First-principles data

Compound & Method & Calculated density [g/cm^3] & Cohesive energy [eV/atom] & DOS at the Fermi level [per eV per atom] \\
\hline
perovskite EuMoO3 & GGA-PBE & 7.73 & 5.86 & 0.59 \\